Simulation summary

methylated amorphous SiO2 (a model of SiOCH), with 2.8 Si-CH3 and 1.4 OH per nm², reaction O-H* + Ru(EtCp)(NC4H4) → O-Ru(NC4H4)* + EtCpH (Ru(EtCp)(NC4H4) = (ethylcyclopentadienyl)(pyrrolyl)ruthenium), 1.45 nm² cell, gas at 10 Pa / transition-state theory on HSE06-D3(BJ)//r2SCAN+rVV10 (remark: r2SCAN+rVV10 missed its lab check on sticking probabilities; a lower path may exist; one patch of a glass that a learned potential made; the slab may have a lower form; with estimated vibrations) / log k (base 10, k in s⁻¹) for the surface reaction from the adsorbed state at 250 °C -13.0
alpha-quartz GeO2 (P3121), vacancy of O, charge 0 / r2SCAN (remark: the vacancy's electrons may be shared out unevenly) / atoms-in-molecules (AIM) charge of one oxygen atom 2.9 Å from the defect's center -1.26 e / atoms-in-molecules (AIM) charge of one oxygen atom 3.0 Å from the defect's center -1.27 e / mean QTAIM charge q(O) of 2 atoms 3.2 Å from the centre of the defect -1.27 e / atoms-in-molecules (AIM) charge of one germanium atom 3.3 Å from the defect's center 2.53 e / atoms-in-molecules (AIM) charge of one oxygen atom 3.5 Å from the defect's center -1.27 e / atoms-in-molecules (AIM) charge of one germanium atom 3.5 Å from the defect's center 2.51 e
SiC (P63mc), cleavage through a sheet of interstitial H in the (0001) plane, 4H polytype, 24.4 H per nm² or 2 per primitive cell of the plane, neutral cell, cut between atomic planes 1.89 Å apart, with Si outermost on one side and C on the other / r2SCAN+rVV10 on r2SCAN geometries (remark: not checked against measurements; the guests by themselves already part the crystal) / maximum traction under rigid separation (estimated at the r2SCAN peak-traction opening) 1.02 GPa / estimated change in peak cohesive stress (σ$_{max}$ − σ$_{max}$,pure)/σ$_{max}$,pure at the r2SCAN peak-traction opening -98.2 %
Al$_5$Co$_2$ (#194) / rev-vdW-DF2 (remark: not checked against measurements) / Gibbs energy of formation, harmonic approximation, 200 °C -0.436 eV atom⁻¹ / Gibbs energy of formation, harmonic approximation, 300 °C -0.432 eV atom⁻¹ / Gibbs energy of formation, harmonic approximation, 400 °C -0.427 eV atom⁻¹
an O vacancy in a stack of amorphous Al2O3 between TaN(001) electrodes, 5.2 Å from the electrode's outer plane at interface 1, in the amorphous Al2O3, at a site bonded to 3 Al, 8.0×10¹³ per cm² / HSE06 (remark: one site in one model; includes a wider rearrangement of the stack; not checked against measurements) / defect formation energy at the electrode Fermi level, referenced to O$_2$ molecules 5.06 eV / energy to move O from this site to the nearer interface (negative if favorable) 0.02 eV
bare a-InGaZnO$_4$, surface Zn atom (bonded to 3 O, and to Cl of the adsorbate; 1.7 Å below the adsorbate-free surface's top heavy atom) beside intact adsorbed MoO2Cl2, areal coverage of 0.86 per square nanometer / HSE06 ΔSCF on r2SCAN+rVV10 geometries (remark: its lab check passed, but had no case like this; one small patch, and a learned potential made the glass; partly dissociated, with a bond stretched by over 18%; its calibration, in a metal, may not carry over; at best metastable, as a reacted form is lower) / Zn 2p3/2 BE (vs. E$_{vac}$ of the adsorbate-free surface, one-point calibration to experiment) 1027.95 eV
c-Si, As$_{\mathrm{Si}}$-Pt$_{\mathrm{Si}}$ associate, charge -1, spin 1, about C3v symmetry, nucleus: Si with 4 Si at 2.35 to 2.36 Å, 5.99 Å from the atom with the most spin, mean of 3 alike / HSE06 (remark: the ground state is unsure; sensitive to the k-mesh; rough, as it's sensitive to the k-mesh; the isotropic part lacks core polarization) / ²⁹Si a$_{iso}$ -5.75 MHz / anisotropic ²⁹Si hyperfine constant b (A∥ = a + 2b) -0.87 MHz
gas-phase reaction ZrCl3(NHMe) → ZrCl3 + NHMe / PBE0-D3(BJ) / Zr-N bond distance to the departing ligand in the reactant complex 1.978 Å / Wiberg-Mayer bond order to the leaving group (total) 1.17 / relaxed force constant of the breaking bond 355 N/m / Q$_{Bader}$(L), L = leaving ligand, reactant geometry -0.47 e / D$_e$ to unrelaxed fragments 416 kJ mol⁻¹